Simulation summary

Calculations on NaO₂ [Pbca, no. 61] with r²SCAN yield a C11 of 61.3 GPa, a C12 of 14.8 GPa, a C13 of 17.4 GPa, a C22 of 79.4 GPa, a C23 of 31.2 GPa and a C33 of 69.6 GPa.

Calculations on CsPbMgCl₆ [P312, no. 149] with r²SCAN+rVV10 yield an n-type DOS effective mass of 2.6 m₀, an effective conduction band density of states (300 K) of 1e+20 per cm³, an energy offset of the next same-spin conduction band of 4.71 eV, an effective mass of a hole (m*h) of 30 m₀, a DOS effective mass m*_DOS (holes) of 19 m₀ and a Nv at 300 K of 2.1e+21 per cm³.

With r²SCAN, we obtain for Ca₂Pd₂Pt [Immm, no. 71] a mean Bader atomic volume of calcium of 13.8 Å³, a mean Bader atomic volume of palladium of 23.8 Å³ and a mean Bader atomic volume of platinum of 28.8 Å³.

Calculations on VPt₉Ga₂ [P4/mmm, no. 123] with r²SCAN yield a per-atom electron population of the occupied V(3d) states of 3.7, a band center ε_3d − EF of occupied V states of -2.42 eV, a per-atom electron population of the occupied Pt(5d) states of 8.9, a band center ε_5d − EF of occupied Pt states of -3.65 eV, a per-atom electron population of the occupied Ga(4s) states of 1.3 and a band center ε_4s − EF of occupied Ga states of -6.99 eV.